DFT results

* wurtzite InP (P63mc, No. 186): WC Debye temperature Θ_D from the average sound velocity 291.4 K [measured: InP (F-43m): Debye temperature = 425 K (quoted as acoustic-phonon Debye temperature, approximate)]
* Al4P2AsSb (Cm): GFN1-xTB (tight binding) Debye temperature Θ_D from the average sound velocity 347.8 K
* NiZnSSe (Cm, No. 8): MACE-MPA-0 (machine-learned potential) Debye temperature Θ_D from the average sound velocity 256.1 K
* W2SiC (P4/mmm, No. 123): r2SCAN Debye temperature Θ_D from the average sound velocity 371.3 K